Formula; System; Theory; Remark; Result
pristine Ru(0001) surface; etch step CHF3(g) → CHF2 (on 2 Ru) + F (on 1 Ru) (CHF3 breaking its C-F bond), in-plane supercell area: 1.01 nm2; RPBE//r2SCAN+rVV10; not checked against measurements; "reactant adsorption energy before reaction (negative means binding) 0.23 eV; E(product) − E(separated reactants) 0.31 eV"
a free-standing (100) film of 8 cation layers cut from tetragonal (P42/nmc) Hf0.5Zr0.5O2; indexed on a 3.6 × 3.6 × 5.2 Å cell, Hf and Zr in alternate planes, with 1 × (O added as a peroxide) on each face per 37 Å² cell; HSE06 on r2SCAN+rVV10 geometries; "this method missed its lab check; it may have no barrier to the lower form; only metastable; the k-mesh can miss a band edge"; "ionization energy from the bulk VBM at the surface with the higher vacuum level 7.71 eV; ionization energy from the bulk VBM at the surface with the lower vacuum level 7.68 eV"